DFT results

Compound	Case	Method	Remark	Vertical emission energy if radiative (hole capture at charge 0) [eV]
m-hafnium oxide	H at an interstitial site (H$_\text{i}$), N↑ − N↓ equivalent to 0 μB at q = +1 and 1 μB at q = 0, higher-lying local minimum at q = 0	HSE06 hybrid DFT	one charge is never the lowest (negative U); the host also self-traps holes; such energies were too low in their lab check	4.46